At the r2SCAN level, CaSm2Pd2 (C2/m) shows a theoretical density of 6.90 g cm⁻³ and a density of states at the Fermi level of 0.73 per eV per atom. According to r2SCAN, ThMn$_2$Ge$_2$ (I4/mmm) has a V/N of 19 A^3/atom.